Simulation summary

Calculations on V6CuPd in Pm-3 with HSE06 yield a density of states N(E) averaged over approximately EF ± 0.2 eV of 0.897 states/eV per atom.

Calculations on LaIrZn in P-6m2 with WC yield a density of states N(E) averaged over approximately EF ± 0.2 eV of 0.466 states/eV per atom and a mean Fermi speed of 4.240 10⁵ m/s.

Calculations on Ca2RuN2 in I4/mmm with PBEsol (remark: doubtful) yield a density of states N(E) averaged over approximately EF ± 0.2 eV of 0.607 states/eV per atom.

With HSE06, we obtain for BaMgGaSn2 in I-4m2 a density of states N(E) averaged over approximately EF ± 0.2 eV of 0.431 states/eV per atom.

With HSE06, we obtain for SrPdCuGe2 in I-4m2 (at 4 GPa) a density of states N(E) averaged over approximately EF ± 0.2 eV of 0.345 states/eV per atom.

Calculations on YbPt2Si2 in I4/mmm with N12 yield a density of states N(E) averaged over approximately EF ± 0.2 eV of 0.579 states/eV per atom.

With r2SCAN+rVV10, we obtain for LaV2CoIr in Cmcm (constrained to the LaTi2CoIr lattice) a density of states N(E) averaged over approximately EF ± 0.2 eV of 0.789 states/eV per atom.

With HSE06, we obtain for BaAg2PtAu in I4mm a density of states N(E) averaged over approximately EF ± 0.2 eV of 0.268 states/eV per atom.

Calculations on ZrIn2Ga in I4/mmm with TPSS yield a density of states N(E) averaged over approximately EF ± 0.2 eV of 0.303 states/eV per atom and a mean Fermi speed of 7.215 10⁵ m/s.

Calculations on ordered Sn0.9Si0.1 in R3m (+3% biaxial strain in (0001), no Poisson relaxation) with r2SCAN+SOC yield a density of states N(E) averaged over approximately EF ± 0.2 eV of 0.052 states/eV per atom.

With LDA, we obtain for Sc3InO in Pm-3m a density of states N(E) averaged over approximately EF ± 0.2 eV of 0.587 states/eV per atom.

With HSEsol, we obtain for InAl4N2Sb3 in R3m (remark: doubtful) a density of states N(E) averaged over approximately EF ± 0.2 eV of 0.138 states/eV per atom.